DFT results

DFT-r2SCAN run on F at the Σ11 (332)[1-10] symmetric tilt grain boundary in bcc Mo, one solute atom per 0.93 nm² (remark: not checked against measurements) finished: E(solute at its most stable site on either fracture surface) − E(solute on a substitutional site in bulk Mo) = -5.74 eV
rev-vdW-DF2 run on substitutional W at the Co site 0.2 Å below the Al/Co-terminated CoAl(110) surface (remark: this method missed its lab check on pure metals) finished: ΔE for host + W(s) → host with W replacing one Co + Co(s, ferromagnetic) = 2.15 eV, energy change on moving the impurity to this site from an equivalent site 4.1 Å below the surface = -0.90 eV
PBEsol on HSE06 geometries run on GaN/SiO2 heterostructure formed on the polar surfaces of GaN, interstitial H (charge +1; 5.2 Å into the GaN from the interface at the N face (000-1) of GaN; nearest its centre are H at 0.0 Å, N at 1.0 Å and Ga at 2.0 Å) in a stack (remark: atoms' shifts narrowly missed their lab check; one small model of the interface) finished: defect-induced initial-state N 1s binding-energy shift averaged over 4 atoms 3.3 Å from the defect center = 0.29 eV, Ga 2p ΔBE due to the defect (initial state, single atom, r = 3.3 Å from the defect centre) = 0.29 eV, Ga 2p ΔBE due to the defect (initial state, single atom, r = 3.4 Å from the defect centre) = 0.29 eV
RPBE on rescaled r²SCAN geometries run on titanium silicide TiSi2 (Cmcm), bound O–vacancy pair, with the vacancy on the Ti site, (remark: not checked against measurements) finished: log₁₀(N_vac/N_host) for a trapped O fraction of 0.5 at T = 100 °C = -14.7, log₁₀(N_vac/N_host) for a trapped O fraction of 0.5 at T = 400 °C = -8.5, log₁₀(N_vac/N_host) for a trapped O fraction of 0.5 at T = 800 °C = -5.7